HfTiN (space group Cmmm), (010) surface, 11.2 Å film / r²SCAN / work function 3.59 eV
YB4 (space group P4/mbm), (100) surface, 10.5 Å film / GGA-PBE / work function 3.78 eV [measured: YB4 (phase not stated): work function = 3.45 eV (1890 K, effective work function, approximate, thermionic emission)]
MnP-type CoAs, (0 1 0)-oriented surface, 3.5 Å slab / GGA-PBE / work function 4.91 eV
Fe2AsCl (space group P4mm), sheet, 2 layers / LDA (remark: doubtful) / work function 5.34 eV
CoPd (space group R-3m), (11-20)-oriented surface, 5.3 Å slab / GGA-PBEsol / work function 4.64 eV
ordered W0.5Mo0.5Si2 (space group C2/m), (1 0 0)-oriented surface, 11.8 Å slab / GGA-PBE / work function 4.49 eV
HfZr2CN2 (space group Imm2), (0 1 0)-oriented surface, 4.6 Å slab / GGA-PBE / work function 2.48 eV
Ti2MoAl (space group Fm-3m), (1 1 0)-oriented surface, 4.4 Å slab / GGA-PBEsol / work function 4.26 eV
InSn (space group C2/m), (0 1 0)-oriented surface, 8.5 Å slab / AM05 / work function 3.64 eV
LaNiBN (space group P4/nmm), (100) surface, 5.6 Å film / r²SCAN / work function 2.83 eV
TaNb2C3 (space group I4/mmm), (0 0 1)-oriented surface, 20.2 Å slab / SCAN / work function 3.62 eV
HfPtSi (space group Pnma), (010) surface, 7.7 Å film / GGA-PBE / work function 4.53 eV
Ge3C (space group R3m), (11-20)-oriented surface, 5.5 Å slab / GGA-PBEsol / work function 4.69 eV
ordered Ta0.5Nb0.5C (space group R-3m), (10-10)-oriented surface, 4.5 Å slab / GGA-PBEsol / work function 4.45 eV
MgAg3, (111) film, about 9 Å thick / GGA-PBEsol / work function 4.39 eV
Zr2Ag (space group I4/mmm), (001) surface, 6.0 Å film / GGA-PBE / work function 3.82 eV
Sc3Pb (space group I4/mmm), (1 0 0)-oriented surface, 4.3 Å slab / BLYP / work function 2.15 eV
LiFeP (space group P4/nmm), (100) surface, 7.3 Å film / LDA (remark: doubtful) / work function 4.47 eV
SrLaI4 (space group C2/c), (0 0 1)-oriented surface, 9.3 Å slab / GGA-PBE / work function 2.46 eV
Hf2TiCN2 (space group I4/mmm), (0 0 1)-oriented surface, 20.6 Å slab / r2SCAN+SOC / work function 2.26 eV
B-phase VO2, (1 0 0)-oriented surface, 5.7 Å slab / GGA-PBEsol / work function 5.08 eV [measured: VO2 (P21/c): work function = 4.81 eV]
Sn2Si3C4Ge (space group R3m), (11-20) surface, 6.8 Å film / r²SCAN / work function 4.54 eV
BeAlB, (110) film, about 9 Å thick, with Mg for the outermost Al / GGA-PBE / work function 3.85 eV
NbSSe (space group R3m), sheet, 3 layers / LDA (remark: doubtful) / work function 6.12 eV
Bi2Sb2SeTe5, As substituting for Te (next to 1 Bi and 2 Sb) in a sheet, 10% As / GGA-PBEsol / work function 5.16 eV
naquite (FeSi), (0 0 1)-oriented surface, 6.6 Å slab / optB86b-vdW (remark: doubtful) / work function 4.79 eV
AuPdSn2 (space group P-3m1), (11-20)-oriented surface, 4.2 Å slab / GGA-PBE / work function 4.28 eV
Ni3Al4 (space group C2/m), (1 1 0)-oriented surface, 10.8 Å slab / GGA-PBE / work function 4.39 eV
TiSnS4 (space group Cm), atomically thin sheet, N = 2 layers / PBE+D3(BJ) (remark: doubtful) / work function 6.29 eV
rock-salt CdO, (0 0 1)-oriented surface, 9.4 Å slab / LDA (remark: doubtful) / work function 5.22 eV
Mg2Ni (space group I4/mcm), (1 0 1)-oriented surface, 9.9 Å slab / LDA / work function 3.95 eV
β-MoSi2, (0001)-oriented surface, 6.6 Å slab / HSE / work function 4.27 eV [measured: MoSi2 (I4/mmm): work function = 4.73 eV]